DFT results

Crystal & Space group & System & Method & Result \\
\hline
gamma-TiAl & P4/mmm & +1.5% shear strain between [110] and [001] & BLYP & density of states within about 0.2 eV of the Fermi level 0.926 states/eV per atom; mean Fermi velocity 3.594 10⁵ m/s; energy relative to the unstrained cell 1.120 meV/atom; shear stress 1.417 GPa \\
sodium octafluorotantalate (Na$_3$TaF$_8$) & C2/c & at 6 GPa & HSE03 & calculated smallest direct gap 6.949 eV \\
CoFePd$_5$ & R3m & - & PBEsol & density of states within about 0.2 eV of the Fermi level 0.981 states/eV per atom; spin polarisation near the Fermi level -54.29 %; largest spin moment on one atom 2.970 μB \\
Cd$_2$PbSb$_4$Si & I$\bar{4}$2m & - & PBEsol & density of states within about 0.2 eV of the Fermi level 0.251 states/eV per atom \\